Relaxed structures from a DFT study of these cases:
- an O vacancy with 2 N in place of 2 O beside it near the interface of amorphous ZrO2 on amorphous Al2O3
- an O vacancy near the interface of amorphous ZrO2 on amorphous Al2O3

They can include metastable forms and reference structures, such as a clean host or a free molecule. Learned potentials proposed many of the starting structures, and made any amorphous part.

A periodic cell (Al52N2O155Zr40), relaxed in r2SCAN:
249
Lattice="11 0 0 0 11 0 0 0 23.5601" pbc="T T T"
O 7.152 7.547 0.003
O 0.678 4.514 0.134
Zr 10.984 6.565 0.13
Al 3.236 7.127 0.105
Zr 4.61 2.229 0.44
Zr 1.121 9.471 0.39
O 9.585 3.137 0.545
O 2.317 0.156 0.586
O 3.652 5.398 0.577
Zr 8.151 1.791 0.838
O 10.119 8.302 1.037
Zr 8.111 9.024 1.063
Zr 4.519 9.944 1.083
O 1.662 7.542 1.263
O 4.394 7.73 1.411
O 8.67 10.953 1.407
O 7.382 5.264 1.461
O 0.843 1.942 1.658
O 6.35 9.825 1.793
Zr 5.255 5.72 1.909
O 4.344 1.05 2.012
O 4.993 3.644 1.996
O 10.207 5.876 2.075
Zr 0.023 3.821 2.159
O 0.769 9.807 2.393
O 6.968 1.586 2.588
O 3.332 9.844 2.708
Zr 2.094 0.594 2.765
O 1.624 4.34 3.084
Zr 10.636 8.042 3.053
O 8.527 8.944 3.117
Zr 8.267 5.373 3.304
O 6.62 6.744 3.345
Zr 2.953 7.911 3.271
O 3.917 6.122 3.412
O 9.483 3.644 3.538
Zr 5.202 2.351 3.606
Zr 7.438 10.772 3.551
O 1.226 7.058 3.929
O 3.313 1.583 4.122
O 6.935 3.935 4.141
O 9.114 0.79 4.167
O 9.363 6.914 4.343
O 0.996 0.741 4.464
O 6.022 9.543 4.455
O 4.411 3.885 4.703
Zr 2.657 4.976 4.666
Zr 7.45 7.917 4.855
Zr 8.375 2.551 4.999
O 10.845 8.961 4.955
O 6.523 1.427 5.122
O 3.408 8.383 5.149
Zr 10.41 10.852 5.506
O 1.787 3.376 5.635
O 8.382 9.783 5.566
O 7.471 5.967 5.675
Zr 2.366 1.399 5.987
Zr 5.818 4.735 5.997
Zr 10.864 7.148 6.058
O 1.581 5.897 6.198
Zr 4.769 9.418 6.161
O 4.182 0.396 6.277
O 10.052 1.975 6.282
O 10.175 5.175 6.315
O 4.141 5.877 6.471
O 6.505 8.278 6.639
O 7.712 3.492 6.675
O 1.325 10.847 6.76
O 4.871 3.227 7.203
Zr 0.722 4.099 7.227
Zr 5.786 1.385 7.442
O 9.233 7.427 7.391
Zr 8.481 5.338 7.534
O 1.06 8.047 7.481
Zr 7.858 9.618 7.538
O 9.944 10.414 7.54
O 7.807 0.769 7.644
Zr 2.85 6.863 7.745
O 1.642 2.319 7.903
O 5.867 10.318 7.907
O 6.437 5.287 8.006
O 3.75 8.716 7.962
Zr 9.539 1.605 8.242
O 9.982 3.711 8.432
Zr 0.792 9.852 8.439
O 1.554 5.366 8.576
O 4.062 0.973 8.864
Zr 5.096 4.193 9.05
O 6.24 2.406 9.203
O 0.033 0.728 9.448
O 4.101 6.027 9.436
O 8.443 9.286 9.515
Zr 4.387 9.995 9.548
O 8.739 5.67 9.573
Zr 2.367 1.762 9.754
O 3.222 3.634 9.843
O 2.259 10.388 9.818
O 5.865 8.503 10.032
O 0.074 8.827 10.099
O 8.963 2.135 10.162
O 2.176 7.382 10.207
Zr 9.54 7.501 10.222
Zr 9.65 4.044 10.597
Zr 2.11 5.366 10.559
O 0.771 3.7 10.678
O 5.893 10.921 10.737
Zr 5.782 1.87 11.114
O 5.672 4.039 11.07
Zr 4.712 7.181 11.104
Zr 7.361 9.505 11.126
O 10.777 6.059 11.17
Zr 10.26 0.754 11.364
O 3.859 1.594 11.449
O 3.77 9.03 11.421
Zr 1.673 8.912 11.536
O 1.424 1.401 11.652
N 8.673 8.107 11.918
O 8.33 0.194 12.074
O 8.331 4.383 12.11
Al 6.619 4.894 12.238
O 3.308 5.958 12.208
N 6.316 6.694 12.2
O 0.058 10.166 12.34
O 10.278 2.459 12.405
Al 0.936 3.07 12.365
Al 2.853 1.193 12.858
Al 10.94 6.233 12.94
O 6.592 2.034 12.95
O 1.271 7.455 13.065
O 0.803 4.7 13.198
Al 7.814 7.123 13.224
O 2.231 10.48 13.383
Al 8.173 1.182 13.634
O 2.267 2.791 13.557
O 9.309 6.101 13.737
Al 2.941 6.653 13.837
O 4.313 0.665 13.88
O 6.729 4.617 14.013
Al 0.469 10.609 14.04
Al 8.51 4.438 14.155
O 3.735 8.284 14.168
O 9.699 0.389 14.351
Al 5.651 1.637 14.397
O 8.76 2.714 14.431
Al 3.666 10.06 14.459
O 4.552 6.013 14.681
Al 1.596 4.045 14.811
O 7.008 7.443 14.865
O 7.019 0.672 14.963
O 0.845 1.133 15.11
Al 10.259 2.105 15.203
O 2.088 5.788 15.221
Al 5.112 7.686 15.213
Al 5.516 4.715 15.278
O 0.036 9.447 15.301
O 5.204 2.945 15.507
O 10.904 3.803 15.494
O 5.3 9.564 15.661
O 8.498 4.978 15.957
O 8.219 9.494 15.991
Al 9.695 10.528 16.049
O 2.987 10.708 15.967
Al 2.205 1.296 16.227
O 2.411 3.13 16.166
Al 8.183 7.717 16.209
Al 6.733 10.55 16.291
O 9.871 7.138 16.433
Al 10.21 5.151 16.587
O 9.691 1.264 16.683
Al 0.073 8.414 16.724
O 4.387 7.474 16.866
O 5.299 0.687 17.041
O 5.909 4.954 17.038
Al 2.268 6.217 16.967
Al 5.476 2.406 17.225
Al 4.236 10.228 17.198
O 1.652 7.887 17.349
O 7.205 2.801 17.496
Al 7.66 4.576 17.452
O 0.697 5.526 17.478
O 10.389 9.839 17.649
O 7.324 7.347 17.728
Al 8.445 1.604 17.81
O 7.644 0.046 17.884
O 2.543 1.491 17.939
Al 2.575 3.348 17.947
O 3.217 5.156 18.035
O 9.623 4.357 18.143
Al 5.586 7.71 18.09
O 5.552 9.459 18.337
O 2.944 10.049 18.446
O 4.437 3.123 18.508
Al 4.938 4.969 18.595
Al 2.09 8.626 18.896
O 1.187 3.546 19.094
Al 0.14 5.035 19.167
O 7.582 5.108 19.161
Al 6.943 10.147 19.227
Al 10.658 10.427 19.306
O 9.034 2.093 19.353
O 5.276 6.587 19.38
Al 2.642 0.497 19.493
Al 7.969 6.933 19.487
O 9.702 6.806 19.643
O 0.82 0.66 19.737
O 0.58 8.983 19.749
Al 8.795 3.881 19.779
O 7.636 8.736 19.962
O 1.108 6.251 20.113
O 2.997 7.94 20.203
O 6.665 0.466 20.413
Al 0.95 2.35 20.388
O 5.303 4.401 20.408
O 2.712 2.011 20.474
O 9.39 10.822 20.458
Al 3.936 3.217 20.623
Al 10.958 7.546 20.566
O 10.275 4.202 20.726
Al 8.219 1.357 20.766
O 3.723 10.634 20.799
Al 2.642 6.316 21.01
O 7.808 3.135 21.103
Al 5.614 6.029 21.168
O 7.258 6.737 21.201
O 2.941 4.533 21.351
Al 3.939 8.863 21.424
Al 5.241 0.255 21.517
O 5.008 2.236 21.658
O 5.641 9.318 21.743
Al 7.213 8.454 21.763
Al 6.333 3.457 21.907
O 4.268 6.938 21.944
O 0.42 2.419 22.107
Al 9.575 10.674 22.214
O 0.025 8.061 22.26
O 8.57 1.091 22.484
Al 10.292 3.851 22.555
O 1.898 6.351 22.649
O 8.458 9.41 22.596
O 6.187 5.055 22.654
O 9.36 5.515 22.891
O 0.107 10.952 22.995
Al 2.432 4.538 23.118
O 3.087 8.918 23.067
O 5.106 0.333 23.272
Al 7.646 5.856 23.308
O 2.734 2.772 23.439
Al 1.253 1.524 23.484
O 6.575 2.675 23.533

A periodic cell (Al52N2O155Zr40, charge -1, net moment 1 μB), relaxed in r2SCAN:
249
Lattice="11 0 0 0 11 0 0 0 23.5601" pbc="T T T"
O 0.694 4.503 0.123
Al 3.269 7.128 0.069
Zr 0.011 6.552 0.151
Zr 4.614 2.252 0.419
Zr 1.102 9.458 0.372
O 9.596 3.088 0.506
O 3.712 5.4 0.534
O 7.073 7.241 0.518
O 2.3 0.145 0.562
Zr 8.117 1.778 0.823
O 10.083 8.277 1.042
Zr 4.471 9.979 1.03
Zr 8.025 8.91 1.074
O 1.662 7.539 1.244
O 4.369 7.764 1.398
O 8.597 10.923 1.396
O 7.421 4.965 1.6
O 0.837 1.935 1.655
O 6.298 9.816 1.761
Zr 5.335 5.785 1.871
O 4.334 1.064 1.981
O 4.987 3.658 1.994
O 10.222 5.857 2.097
Zr 10.985 3.805 2.151
O 0.76 9.781 2.383
O 6.948 1.598 2.573
O 3.323 9.863 2.69
Zr 2.068 0.586 2.761
Zr 10.624 8.023 3.05
O 1.603 4.311 3.055
O 8.481 8.926 3.12
Zr 2.953 7.919 3.229
Zr 8.245 5.31 3.427
O 3.918 6.129 3.356
O 6.62 6.685 3.37
Zr 7.389 10.766 3.475
Zr 5.174 2.374 3.585
O 9.473 3.577 3.561
O 1.238 7.031 3.884
O 3.287 1.582 4.102
O 9.072 0.694 4.182
O 6.911 3.878 4.219
O 9.366 6.925 4.377
O 0.972 0.714 4.462
O 6.035 9.525 4.455
Zr 2.635 4.997 4.603
O 4.376 3.899 4.685
Zr 7.442 7.926 4.886
O 10.884 8.934 4.948
Zr 8.349 2.461 5.012
O 6.501 1.368 5.1
O 3.402 8.393 5.12
Zr 10.393 10.802 5.535
O 1.796 3.383 5.614
O 7.499 5.925 5.67
O 8.444 9.647 5.66
Zr 2.336 1.394 5.973
Zr 5.768 4.752 5.992
Zr 10.86 7.128 6.056
Zr 4.749 9.423 6.15
O 1.57 5.919 6.155
O 4.15 0.398 6.258
O 10.024 1.916 6.264
O 10.169 5.145 6.263
O 4.125 5.912 6.44
O 7.713 3.395 6.714
O 6.474 8.266 6.66
O 1.29 10.844 6.768
O 4.859 3.229 7.182
Zr 0.728 4.102 7.199
Zr 5.753 1.382 7.445
Zr 8.475 5.19 7.513
O 1.035 8.068 7.463
O 9.303 7.318 7.561
Zr 7.8 9.639 7.612
O 9.922 10.418 7.594
O 7.78 0.758 7.671
Zr 2.822 6.898 7.713
O 1.595 2.311 7.891
O 3.698 8.749 7.938
O 5.812 10.331 7.905
O 6.409 5.269 7.959
Zr 9.544 1.601 8.255
O 10.018 3.714 8.394
O 1.537 5.399 8.522
Zr 0.763 9.871 8.467
O 3.982 0.973 8.844
Zr 5.096 4.185 9.046
O 6.178 2.375 9.219
O 4.096 6.033 9.428
O 0.013 0.749 9.507
O 8.612 5.562 9.53
O 8.387 9.165 9.523
Zr 4.31 10.003 9.556
Zr 2.305 1.769 9.764
O 3.216 3.636 9.769
Zr 9.545 7.419 9.794
O 2.2 10.418 9.852
O 5.769 8.549 10.028
O 8.941 2.202 10.101
O 2.154 7.404 10.14
O 0.015 8.794 10.073
Zr 2.165 5.389 10.485
Zr 9.628 4.064 10.621
O 0.807 3.812 10.662
O 5.803 10.932 10.727
O 5.646 4.015 11.062
O 10.56 6.146 11.139
Zr 4.683 7.222 11.091
Zr 5.723 1.877 11.154
Zr 7.25 9.608 11.233
O 3.781 1.625 11.444
O 3.688 9.047 11.448
Zr 10.203 0.84 11.458
Zr 1.592 8.921 11.541
O 1.347 1.482 11.715
O 8.207 0.443 11.877
N 6.327 6.645 12.067
O 8.31 4.412 12.161
Al 6.599 4.875 12.225
O 3.232 5.992 12.184
O 10.213 2.703 12.261
O 10.991 10.124 12.302
Al 0.903 3.2 12.355
Al 2.783 1.255 12.89
Al 10.77 6.312 12.893
O 6.505 2.147 12.991
O 1.142 7.474 13.032
N 7.293 9.111 13.148
O 0.654 4.799 13.231
Al 7.459 7.315 13.324
O 2.148 10.518 13.396
Al 8.136 1.351 13.518
O 2.237 2.929 13.536
O 9.09 6.366 13.675
O 4.279 0.688 13.84
Al 2.767 6.635 13.807
O 9.829 0.737 13.865
O 6.651 4.67 14.021
Al 8.429 4.558 14.126
Al 0.346 10.685 14.057
O 3.532 8.232 14.199
Al 5.654 1.567 14.446
Al 3.607 10.052 14.422
O 8.681 2.837 14.462
O 4.393 5.916 14.673
O 7.069 0.525 14.778
Al 1.535 4.098 14.836
Al 6.935 9.745 14.811
O 6.746 7.274 15.042
O 0.868 1.208 15.083
Al 10.241 2.125 15.093
O 1.961 5.842 15.246
Al 4.902 7.589 15.221
Al 5.443 4.679 15.291
O 5.232 9.524 15.423
O 10.825 9.654 15.402
O 10.852 3.831 15.51
O 5.244 2.881 15.567
O 8.216 9.193 15.926
O 8.448 5.205 15.973
O 3.077 10.801 15.953
Al 2.205 1.341 16.218
O 2.405 3.198 16.164
Al 8.206 7.352 16.154
O 9.982 7.091 16.404
O 9.653 1.238 16.517
Al 10.247 5.187 16.61
Al 9.333 10.44 16.561
Al 0.061 8.468 16.683
O 4.308 7.405 16.887
Al 2.264 6.26 16.985
O 5.861 4.92 17.07
Al 4.377 10.317 17.156
Al 5.508 2.448 17.325
O 1.626 7.926 17.336
O 5.286 0.775 17.407
Al 7.647 4.68 17.513
O 0.721 5.506 17.537
O 7.253 2.871 17.552
O 7.363 7.155 17.726
O 8.045 0.005 17.848
Al 8.522 1.682 17.759
O 10.361 9.704 17.825
O 2.468 1.55 17.933
Al 2.522 3.393 17.955
Al 5.618 7.645 18.021
O 9.583 4.383 18.121
O 3.188 5.186 18.072
O 5.57 9.374 18.201
O 3 10.077 18.384
O 4.396 3.175 18.59
Al 4.897 4.995 18.634
Al 2.148 8.665 18.862
Al 6.926 10.232 18.916
O 1.151 3.546 19.135
Al 0.139 5.053 19.213
O 9.133 2.071 19.339
O 7.608 5.116 19.266
Al 2.676 0.507 19.435
O 5.301 6.595 19.375
Al 10.689 10.377 19.43
Al 8.009 6.949 19.481
O 0.849 0.633 19.738
O 9.74 6.853 19.667
O 7.674 8.838 19.724
Al 8.804 3.845 19.785
O 0.696 8.991 19.84
O 1.128 6.242 20.151
O 3.051 7.919 20.153
O 6.688 0.425 20.279
Al 0.979 2.305 20.385
O 2.733 1.997 20.469
O 5.334 4.436 20.452
Al 3.963 3.212 20.565
Al 0.018 7.555 20.595
O 9.442 10.787 20.581
Al 8.251 1.282 20.72
O 10.245 4.253 20.743
O 3.733 10.634 20.755
Al 2.69 6.308 20.992
O 7.824 3.048 21.067
Al 5.698 6.078 21.186
O 7.253 6.945 21.193
O 2.967 4.522 21.33
Al 5.257 0.288 21.441
Al 7.229 8.682 21.424
Al 3.945 8.88 21.38
O 5.048 2.222 21.585
O 5.644 9.359 21.702
Al 6.358 3.461 21.849
O 4.304 6.949 21.939
O 0.413 2.401 22.087
O 0.047 8.071 22.297
Al 9.493 10.622 22.335
O 8.427 1.004 22.489
Al 10.312 3.847 22.545
O 6.344 5.066 22.611
O 1.927 6.345 22.637
O 8.379 9.281 22.605
O 9.376 5.496 22.943
O 3.087 8.923 23.029
Al 2.459 4.541 23.098
O 0.032 10.956 23.076
O 5.084 0.353 23.218
O 2.729 2.769 23.423
Al 1.239 1.525 23.484
O 6.561 2.696 23.503
Al 7.715 5.696 23.534

A periodic cell (Al52N2O155Zr40, charge -1, net moment 1 μB), relaxed in r2SCAN:
249
Lattice="11 0 0 0 11 0 0 0 23.5601" pbc="T T T"
O 0.694 4.504 0.122
Zr 0.009 6.551 0.146
Al 3.268 7.127 0.066
Zr 4.609 2.255 0.426
Zr 1.097 9.456 0.379
O 9.595 3.086 0.505
O 3.709 5.396 0.53
O 7.081 7.247 0.515
O 2.294 0.144 0.569
Zr 8.113 1.781 0.832
O 10.085 8.274 1.04
Zr 4.468 9.981 1.033
Zr 8.031 8.914 1.077
O 1.664 7.53 1.242
O 4.367 7.76 1.397
O 8.598 10.927 1.401
O 7.416 4.962 1.602
O 0.833 1.934 1.659
O 6.299 9.817 1.756
Zr 5.322 5.782 1.878
O 4.334 1.062 1.986
O 4.98 3.657 2.005
O 10.225 5.857 2.094
Zr 10.982 3.806 2.153
O 0.76 9.761 2.391
O 6.943 1.595 2.581
O 3.32 9.859 2.688
Zr 2.063 0.583 2.768
O 1.593 4.298 3.075
Zr 10.607 8.002 3.055
O 8.479 8.914 3.12
Zr 2.928 7.91 3.215
O 3.896 6.12 3.348
Zr 8.227 5.291 3.437
O 6.606 6.667 3.38
Zr 7.38 10.757 3.478
Zr 5.167 2.373 3.594
O 9.466 3.563 3.558
O 1.218 7.009 3.895
O 3.262 1.608 4.094
O 9.066 0.675 4.189
O 6.908 3.865 4.236
O 9.35 6.904 4.382
O 6.03 9.506 4.443
O 0.973 0.69 4.476
Zr 2.634 4.987 4.614
O 4.377 3.897 4.703
Zr 7.431 7.91 4.889
Zr 8.352 2.445 5.018
O 10.876 8.913 4.955
O 6.498 1.354 5.103
O 3.375 8.381 5.097
Zr 10.383 10.78 5.545
O 1.803 3.372 5.644
O 7.486 5.907 5.699
O 8.429 9.626 5.661
Zr 2.332 1.379 5.984
Zr 5.752 4.741 6.036
Zr 10.875 7.108 6.056
Zr 4.726 9.402 6.13
O 4.149 0.376 6.186
O 1.586 5.907 6.18
O 10.021 1.885 6.272
O 10.178 5.123 6.263
O 4.136 5.933 6.434
O 7.715 3.366 6.725
O 6.458 8.246 6.653
O 1.278 10.836 6.787
O 4.845 3.21 7.207
Zr 0.726 4.089 7.221
Zr 5.742 1.358 7.404
Zr 8.472 5.165 7.519
O 1.004 8.042 7.505
O 9.315 7.283 7.559
Zr 7.777 9.623 7.609
O 9.906 10.371 7.592
O 7.773 0.732 7.663
Zr 2.835 6.888 7.727
O 1.565 2.292 7.926
O 3.633 8.773 7.9
O 5.79 10.313 7.863
O 6.407 5.209 8.012
Zr 9.527 1.579 8.264
O 10.011 3.698 8.386
Zr 0.752 9.874 8.483
O 1.49 5.421 8.556
O 3.945 0.933 8.725
Zr 5.118 4.099 9.124
O 6.15 2.264 9.223
O 4.03 5.954 9.397
O 8.644 5.564 9.531
O 8.338 9.071 9.517
Zr 4.308 10.024 9.533
O 10.892 0.673 9.557
Zr 9.605 7.406 9.738
Zr 2.375 1.757 9.767
O 5.58 8.36 9.806
O 3.218 3.615 9.879
O 2.199 10.413 9.868
O 8.878 2.242 10.083
O 0.052 8.771 10.11
O 2.264 7.421 10.231
Zr 2.096 5.362 10.504
O 0.783 3.774 10.624
Zr 9.651 4.059 10.608
O 5.966 10.722 10.633
O 5.813 3.971 11.045
Zr 4.493 7.2 11.036
O 10.653 6.128 11.095
Zr 6.068 1.677 11.186
Zr 7.052 9.031 11.167
O 4.005 1.442 11.383
Zr 10.046 0.841 11.504
O 3.741 9.068 11.479
Zr 1.595 9.002 11.586
O 1.453 1.493 11.662
O 8.048 0.734 11.918
N 6.389 6.837 11.959
Al 6.665 5.002 12.142
O 8.367 4.476 12.156
O 3.251 5.923 12.211
O 10.25 2.694 12.257
Al 0.949 3.158 12.321
O 10.959 10.169 12.312
Al 2.896 1.263 12.806
Al 10.811 6.308 12.861
O 1.167 7.484 13.018
O 6.413 2.243 13.109
N 7.415 9.134 13.139
O 0.703 4.787 13.179
O 2.15 10.512 13.343
Al 7.491 7.325 13.399
O 2.294 2.923 13.497
Al 8.064 1.439 13.592
O 9.143 6.39 13.669
Al 2.786 6.637 13.814
O 4.244 0.704 13.915
O 9.776 0.765 13.875
O 6.693 4.852 13.956
Al 0.33 10.731 14.049
Al 8.457 4.616 14.106
O 3.514 8.245 14.202
Al 3.576 10.056 14.415
Al 5.604 1.591 14.534
O 8.676 2.904 14.481
O 4.413 5.978 14.679
O 7.05 0.556 14.822
Al 1.564 4.087 14.8
Al 6.961 9.777 14.781
O 0.857 1.238 15.055
Al 10.236 2.163 15.082
O 6.758 7.312 15.077
O 1.972 5.834 15.235
Al 4.9 7.648 15.236
Al 5.502 4.763 15.262
O 5.239 9.542 15.385
O 10.825 9.694 15.397
O 10.866 3.867 15.478
O 5.262 3 15.556
O 8.216 9.234 15.941
O 8.454 5.241 15.975
O 2.999 10.735 15.954
O 2.406 3.187 16.145
Al 2.204 1.328 16.197
Al 8.215 7.41 16.196
O 9.987 7.128 16.413
O 9.655 1.282 16.516
Al 10.248 5.208 16.596
Al 9.34 10.482 16.554
Al 0.069 8.507 16.676
O 4.327 7.482 16.906
Al 2.241 6.265 16.974
O 5.888 4.981 17.068
Al 4.373 10.328 17.116
O 5.222 0.844 17.171
Al 5.501 2.506 17.288
O 1.629 7.941 17.326
Al 7.661 4.701 17.515
O 0.713 5.521 17.532
O 7.246 2.897 17.558
Al 8.524 1.718 17.762
O 7.375 7.208 17.756
O 10.366 9.742 17.82
O 8.05 0.042 17.857
O 2.464 1.548 17.917
Al 2.528 3.392 17.934
O 3.193 5.202 18.041
Al 5.632 7.705 18.043
O 9.583 4.392 18.111
O 5.602 9.45 18.194
O 3.03 10.088 18.392
O 4.4 3.195 18.573
Al 4.9 5.032 18.615
Al 2.164 8.678 18.852
Al 6.978 10.237 18.944
O 1.16 3.558 19.121
Al 0.146 5.062 19.208
O 9.133 2.095 19.346
O 7.621 5.137 19.269
Al 2.677 0.518 19.43
O 5.302 6.627 19.378
Al 10.696 10.394 19.431
Al 8.021 6.959 19.498
O 0.855 0.648 19.744
O 9.751 6.86 19.674
Al 8.81 3.865 19.791
O 7.694 8.848 19.754
O 0.703 9.004 19.827
O 1.14 6.252 20.139
O 3.053 7.934 20.157
O 6.69 0.448 20.276
Al 0.989 2.324 20.381
O 5.339 4.454 20.436
O 2.744 2.015 20.451
Al 3.974 3.229 20.551
Al 0.034 7.568 20.59
O 9.445 10.807 20.58
Al 8.255 1.305 20.726
O 10.26 4.263 20.74
O 3.731 10.649 20.764
Al 2.695 6.317 20.991
O 7.836 3.071 21.082
Al 5.697 6.087 21.186
O 7.254 6.949 21.202
O 2.972 4.53 21.325
Al 5.257 0.302 21.442
Al 7.228 8.682 21.447
Al 3.942 8.895 21.385
O 5.053 2.236 21.578
O 5.645 9.37 21.702
Al 6.36 3.469 21.856
O 4.303 6.957 21.941
O 0.416 2.405 22.084
O 0.054 8.078 22.294
Al 9.493 10.634 22.335
O 8.422 1.011 22.493
Al 10.311 3.847 22.545
O 6.336 5.073 22.614
O 1.925 6.345 22.633
O 8.387 9.29 22.61
O 9.373 5.494 22.943
O 3.085 8.926 23.033
Al 2.457 4.54 23.092
O 0.031 10.96 23.08
O 5.077 0.361 23.219
O 2.727 2.768 23.421
Al 1.235 1.524 23.486
O 6.556 2.7 23.509
Al 7.712 5.697 23.538
